Crystal & Symmetry & Functional & Remark & Formation energy [eV per atom] \\
\hline
Cd2SnSSe2 & P-3m1 & PET-OMAD-S (machine-learned potential) & - & -0.47 \\
SnGaCl5 & Immm & SevenNet-l3i5 (machine-learned potential) & - & -0.97 \\
C18H10Cl2O2S2 & P-1 & r2SCAN+D3(BJ)-ATM & - & -0.17 \\
ordered Cd0.25Hg0.75Se0.75Te0.25 & Amm2 & HSE06 & - & -0.39 \\
Hg2Zn4S2Te3Se & Cm & PET-OMat-S+D3(BJ) (machine-learned potential) & - & -0.38 \\
RbBe4P3 & R-3m & HSE06 & doubtful: it includes the strain energy of another functional's geometry & -0.37 \\
Ca3FeNb2O9 & P-3m1 & r2SCAN+rVV10 & doubtful: it includes the strain energy of another functional's geometry & -2.92 \\
ordered Cd0.125Hg0.875Te & R3m & AM05 & doubtful: it includes the strain energy of another functional's geometry & -0.23 \\
Li3CuF6 & R3 & r²SCAN & - & -2.63 \\
Ta4Co3Ir3Al6 & C2 & PET-OMat-S (machine-learned potential) & - & -0.36 \\
TaSn2S6 & R-3 & r2SCAN+rVV10+SOC & doubtful: it includes the strain energy of another functional's geometry & -0.77 \\
InSbS4 & P-1 & SevenNet-l3i5 (machine-learned potential) & - & -0.25 \\
CoNiRhSe4 & Cm & PBEsol & - & -0.35 \\
Ti6NiBi2 & P-62m & HSE06 & - & -0.24 \\
La2Hf2O7 & P21 & HSE06 & doubtful: it includes the strain energy of another functional's geometry & -3.64 \\
MgRh2S4 & Fd-3m & r²SCAN & - & -0.90 \\
C7H5I2NO2 & P-1 & r²SCAN & doubtful: it includes the strain energy of another functional's geometry & -0.14 \\
Ga4Al3As7 & R3 & MS0 & doubtful: it includes the strain energy of another functional's geometry & -0.48 \\
ordered Ta0.75Nb0.25Al3 & Im-3m & OFR2 & doubtful: it includes the strain energy of another functional's geometry & -0.20 \\
TiRuO4 & C2/m & vdW-DF2 & doubtful: it includes the strain energy of another functional's geometry & -2.21 \\
Li3AgLu4Te8 & P-3m1 & SCAN & doubtful: it includes the strain energy of another functional's geometry & -1.25 \\
Ba2ScAuSe6 & Fm-3m & PBEsol & - & -1.04 \\
MgLa2SiSe6 & R-3 & vdW-DF-cx & doubtful: it includes the strain energy of another functional's geometry & -1.33 \\
Ba2SnTiO6 & Fm-3m & LDA & - & -3.12 \\
Sc5Ru4Ga & P4/mmm & PET-OMat-S (machine-learned potential) & - & -0.57 \\
MgMn2GeO6 & R3 & PBEsol & not the ground state & -1.95 \\
Ti3RuZn2 & P4/mmm & OFR2 & doubtful: it includes the strain energy of another functional's geometry & -0.40 \\
Ni3Te2 & Cmcm & PBEsol & - & -0.16 \\
Fe2AlS2 & I4/mmm & AM05 & - & -0.23 \\
Ca2Al3GaSe8 & Pm & PBEsol & - & -1.14 \\
C2HCl5 & P21/c & rVV10 & - & -0.32 \\
ZrRhAl5 & P4/mmm & SevenNet-l3i5 (machine-learned potential) & - & -0.64 \\